Calculated properties

With hybrid DFT (HSE06), we obtain for Se substituting for Te (site 2 of 3) in Ba4SrTe5 (R-3m) (1 in 20) a computed largest eigenvalue gap in the neighborhood of the Fermi level of 2.327 eV and a computed electronic gap between occupied and empty levels of 2.327 eV.

Calculations on an iron dopant on a manganese site in K6MnTe4 (P6_3mc, No. 186) (1 out of 4) with DFT (r2SCAN) yield a computed largest eigenvalue gap in the neighborhood of the Fermi level of 1.083 eV and a computed electronic gap between occupied and empty levels of 0.000 eV.

With DFT (r2SCAN), we obtain for an antimony dopant on a tellurium site in InBiTe (Pnma, No. 62) (6.25% Sb doping) a computed largest eigenvalue gap in the neighborhood of the Fermi level of 0.756 eV and a computed electronic gap between occupied and empty levels of 0.000 eV.

Calculations on CdZn2Se3 (P3m1, No. 156) with B3LYP yield a computed largest eigenvalue gap in the neighborhood of the Fermi level of 2.131 eV and a computed electronic gap between occupied and empty levels of 2.131 eV.